First-principles data

crystal & space group & method & result \\
\hline
CoFeZn & No. 156 & DFT (PBEsol) & volume 11.3 Å³/atom \\
InB3P3As & Cm & HSE06 hybrid DFT & computed minimum direct band gap 0.892 eV \\